We ran ωB97M-V/SMD//B3LYP-D4 with no outer waters on the neutral complex [Ti(NH2O)(OH)3(H2O)] in water (roughly octahedral, singlet, ligand bound by 1 O on N and 1 amine N; ligand, in any protonation state: hydroxylamine) and found that its Wiberg bond order from Ti to the ligand's O on N is 0.73, its Wiberg bond order from Ti to the ligand's amine N is 0.39, its lowest Wiberg bond order from Ti to hydroxide is 0.87, its highest Wiberg bond order from Ti to hydroxide is 0.97 and its Wiberg bond order from Ti to water is 0.13.